compound	space group	case	method	remark	result
rhombohedral ZnInGaO₄	R3m, #160	Si-on-In substitution (Si_In), growth conditions giving the lowest defect formation energy	r²SCAN with HSE06 band edges	further charges may be stable	E_form at the VBM (q = +1) -0.95 eV; E_form at the VBM (q = 0) 2.03 eV
rutile SnO2	P42/mnm	Y on Sn's site, in the growth that favours it most	r²SCAN with HSE06 band edges	further charges may be stable	E_form at the VBM (q = +1) 3.19 eV; E_form at the VBM (q = 0) 2.78 eV; E_form at the VBM (q = -1) 3.65 eV
monoclinic ordered ZnTe₀.₅S₀.₅	Cm, #8	S-on-Te antisite (S_Te), at (0.67, 0, 0.53) on Wyckoff site 2a, growth optimized to form this defect	r²SCAN with HSE06 band edges	-	E_form at the VBM (q = 0) 0.22 eV
CrVO4-type InPO₄	-	Zn-on-In substitution (Zn_In), growth conditions giving the lowest defect formation energy	r²SCAN with HSE06 band edges	further charges may be stable	E_form at the VBM (q = +1) 2.12 eV; E_form at the VBM (q = 0) 1.38 eV; E_form at the VBM (q = -1) 2.87 eV
triclinic K₃AlAs₂	P1̄, #2	native K interstitial (Kᵢ), growth conditions giving the lowest defect formation energy	r²SCAN+rVV10 with HSE06 band edges	-	E_form at the VBM (q = +1) -0.22 eV; E_form at the VBM (q = 0) 0.86 eV; E_form at the VBM (q = -1) 2.35 eV
tetragonal AgZnAsO₄	I4̄, #82	Mo-on-As substitution (Mo_As), atomic chemical potentials pinned by the products of host decomposition	r²SCAN with HSE06 band edges	further charges may be stable	E_form at the VBM (q = +1) -0.99 eV; E_form at the VBM (q = 0) 1.73 eV
orthorhombic MgPdPt₂O₆	Cmmm, #65	Pd-on-Pt antisite (Pd_Pt), atomic chemical potentials pinned by the products of host decomposition	r²SCAN with HSE06 band edges	further charges may be stable	E_form at the VBM (q = 0) 0.41 eV; E_form at the VBM (q = -1) 1.90 eV
orthorhombic CuScHfS₄	Imma, #74	Nb-on-Hf substitution (Nb_Hf), growth conditions giving the lowest defect formation energy	r²SCAN with HSE06 band edges	-	E_form at the VBM (q = +1) -0.06 eV; E_form at the VBM (q = 0) 0.55 eV; E_form at the VBM (q = -1) 1.58 eV; E_form at the VBM (q = -2) 3.01 eV